Simulation summary

BiSbSe3, Ti substituting for Bi in a sheet, 1 in 4
functional: LAK
net magnetic moment of the simulation cell (spin only): 1 μ_B
max. atomic spin moment m$_{s}$: 0.865 μ_B

ordered Ge$_{0.5}$Si$_{0.5}$O$_{2}$ in P2$_{1}$, B replacing Si, 1 out of 4
functional: PBE
net magnetic moment of the simulation cell (spin only): 1 μ_B
max. atomic spin moment m$_{s}$: 0.260 μ_B

SbVC$_{2}$ in R3m, neutral vanadium-on-Sb antisite, simulation box of 28 atoms
functional: PBEsol
remark: doubtful: the moment doesn't fit the electron count, so bands are partly filled on this k-mesh
net magnetic moment of the simulation cell (spin only): 1.167 μ_B
max. atomic spin moment m$_{s}$: 0.252 μ_B

KYS$_{2}$ in R$\bar{3}$m, As replacing S, with 25% arsenic
functional: r2SCAN0
remark: doubtful
net magnetic moment of the simulation cell (spin only): 0.374 μ_B
max. atomic spin moment m$_{s}$: 0.178 μ_B

NaNbO$_{3}$ in R3c, N replacing O, with 16.7% nitrogen
functional: mBJ
net magnetic moment of the simulation cell (spin only): 1 μ_B
max. atomic spin moment m$_{s}$: 0.793 μ_B

GaAl5Sb6 in Cm, neutral Sb vacancy (site 6 of 6), 36-atom cell
functional: PBEsol
remark: doubtful
net magnetic moment of the simulation cell (spin only): 0.241 μ_B
max. atomic spin moment m$_{s}$: 0.024 μ_B

LiO in P$\bar{6}$2m, Cl replacing O (site 2 of 2), 1 out of 18
functional: PBE
net magnetic moment of the simulation cell (spin only): 0.999 μ_B
max. atomic spin moment m$_{s}$: 0.058 μ_B

Cs$_{2}$Ni$_{3}$P$_{2}$I$_{2}$ in Fmm2, Cu replacing Ni (site 2 of 2), with 8.33% copper
functional: PBE
net magnetic moment of the simulation cell (spin only): 1 μ_B
max. atomic spin moment m$_{s}$: 0.250 μ_B

6H-ZnS, Ag replacing Zn (site 2 of 3), 1 out of 18
functional: HSE06+D3(BJ)
remark: doubtful
net magnetic moment of the simulation cell (spin only): 0.000 μ_B
max. atomic spin moment m$_{s}$: 0.000 μ_B

MnCl$_{2}$ in C2/m, O replacing Cl, 1 out of 24
functional: rVV10
net magnetic moment of the simulation cell (spin only): 1 μ_B
max. atomic spin moment m$_{s}$: 4.324 μ_B

rhombohedral KNbO3 in R3m, W substituting for Nb, 25% W
functional: PBE
remark: doubtful
net magnetic moment of the simulation cell (spin only): 0.250 μ_B
max. atomic spin moment m$_{s}$: 0.038 μ_B

LiCrSSe in R3m, neutral interstitial Li, simulation box of 28 atoms
functional: r2SCAN
net magnetic moment of the simulation cell (spin only): 22 μ_B
max. atomic spin moment m$_{s}$: 3.206 μ_B

LaYAl$_{2}$O$_{6}$ in R32, Hf replacing La, 1 out of 4
functional: PBE
remark: doubtful: the moment doesn't fit the electron count, so bands are partly filled on this k-mesh
net magnetic moment of the simulation cell (spin only): 0.851 μ_B
max. atomic spin moment m$_{s}$: 0.307 μ_B

ordered Ge$_{0.875}$Si$_{0.125}$ in Amm2, neutral H interstitial defect, simulation box of 32 atoms
functional: PBEsol
remark: doubtful
net magnetic moment of the simulation cell (spin only): 0.105 μ_B
max. atomic spin moment m$_{s}$: 0.011 μ_B

TaNbO$_{5}$ in Pm, Mo replacing Nb, 1 out of 4
functional: TPSS
remark: doubtful: the moment doesn't fit the electron count, so bands are partly filled on this k-mesh
net magnetic moment of the simulation cell (spin only): 0.778 μ_B
max. atomic spin moment m$_{s}$: 0.616 μ_B

Hg2STe in P-4m2, neutral Te-on-Hg antisite, under -0.5% of biaxial strain in the (001) plane, 32-atom cell
functional: PBE
net magnetic moment of the simulation cell (spin only): 1.926 μ_B
max. atomic spin moment m$_{s}$: 0.433 μ_B

matlockite-type BaFCl in P4/nmm, neutral H interstitial, 24-atom cell
functional: PW91
net magnetic moment of the simulation cell (spin only): 1 μ_B
max. atomic spin moment m$_{s}$: 0.227 μ_B

ordered Ga$_{0.5}$Al$_{0.5}$N in P3m1, Zn replacing Al (site 2 of 3), with 8.33% zinc
functional: PBEsol
remark: doubtful: the moment doesn't fit the electron count, so bands are partly filled on this k-mesh
net magnetic moment of the simulation cell (spin only): 0.709 μ_B
max. atomic spin moment m$_{s}$: 0.137 μ_B

Pb2ZrTiO6 in I4mm, Br substituting for O (site 2 of 3), 1 in 18
functional: LAK
remark: doubtful
net magnetic moment of the simulation cell (spin only): 0.100 μ_B
max. atomic spin moment m$_{s}$: 0.425 μ_B

YScGa$_{4}$N$_{6}$ in Cm, C replacing N (site 3 of 4), with 8.33% carbon
functional: PBE
remark: doubtful
net magnetic moment of the simulation cell (spin only): 0.997 μ_B

ordered W$_{0.75}$Mo$_{0.25}$S$_{2}$ in P$\bar{6}$m2, In replacing W (site 2 of 2), 1 out of 12
functional: r2SCAN+D3(BJ)
remark: doubtful
net magnetic moment of the simulation cell (spin only): 0.004 μ_B
max. atomic spin moment m$_{s}$: 0.001 μ_B

KBBF (KBe2BO3F2) in R32, neutral B vacancy, 36-atom cell
functional: PBEsol
net magnetic moment of the simulation cell (spin only): 3 μ_B
max. atomic spin moment m$_{s}$: 0.515 μ_B

ordered Ge$_{1.5}$Si$_{1.5}$N$_{4}$ in Pm, C replacing N (site 3 of 8), 1 out of 16
functional: PBE
net magnetic moment of the simulation cell (spin only): 0.999 μ_B
max. atomic spin moment m$_{s}$: 0.353 μ_B

MgZn$_{2}$O$_{3}$ in Imm2, Mn replacing Zn, with 25% manganese
functional: SCAN
net magnetic moment of the simulation cell (spin only): 5 μ_B
max. atomic spin moment m$_{s}$: 4.416 μ_B